Computed values

[PET-OMat-S (machine-learned potential)] Al3Cu2Ir2Ru3 [#2], neutral Ru antisite on the Ir site (Ru_Ir), 30-atom cell, from the pure elements: energy of formation = 0.6 eV
[MACE-MPA-0 (machine-learned potential)] TiNiC [P-62m], neutral C vacancy (next to 3 Ni and 6 Ti), 27-atom cell, from the pure elements: energy of formation = 1.2 eV